* Mg₃MnTe₄ (space group P4̄m2): DFT-r2SCAN maximum atomic magnetic moment μ_max 4.39 Bohr magnetons, saturation magnetization 0.00 T, ferromagnetic stabilization energy relative to the lowest competing magnetic order -49 meV per magnetic atom
* Ti₂VO₄ (space group C2/c): r2SCAN+U maximum atomic magnetic moment μ_max 2.12 Bohr magnetons, saturation magnetization 0.00 T
* FeNiPt₆ (space group P4/mmm): DFT-r2SCAN maximum atomic magnetic moment μ_max 3.53 Bohr magnetons, saturation magnetization 0.62 T, Fermi-level spin polarization magnitude 12 %, ferromagnetic stabilization energy relative to the lowest competing magnetic order 24 meV per magnetic atom
* Fe2Co2Ge (space group R-3m): DFT-r2SCAN maximum atomic magnetic moment μ_max 3.02 Bohr magnetons, saturation magnetization 1.65 T, Fermi-level spin polarization magnitude 23 %, ferromagnetic stabilization energy relative to the lowest competing magnetic order 121 meV per magnetic atom
* CsCeS2 (space group R-3m): r2SCAN+rVV10 (remark: the magnetic order is undecided) maximum atomic magnetic moment μ_max 0.99 Bohr magnetons, saturation magnetization 0.09 T, ferromagnetic stabilization energy relative to the lowest competing magnetic order 0.0 meV per magnetic atom
* Li3CrO4 (space group Pmn21): r2SCAN+U maximum atomic magnetic moment μ_max 0.79 Bohr magnetons, saturation magnetization 0.14 T, ferromagnetic stabilization energy relative to the lowest competing magnetic order 1 meV per magnetic atom
* MnPd₆Bi (space group P4/mmm): DFT-r2SCAN (remark: the magnetic order is undecided) maximum atomic magnetic moment μ_max 4.24 Bohr magnetons, saturation magnetization 0.44 T, Fermi-level spin polarization magnitude 19 %, ferromagnetic stabilization energy relative to the lowest competing magnetic order 1 meV per magnetic atom
* Fe2CoAl4 (space group I4/mmm): DFT-r2SCAN (remark: the magnetic order is undecided) maximum atomic magnetic moment μ_max 0.65 Bohr magnetons, saturation magnetization 0.00 T, Fermi-level spin polarization magnitude 0.00 %, ferromagnetic stabilization energy relative to the lowest competing magnetic order -2 meV per magnetic atom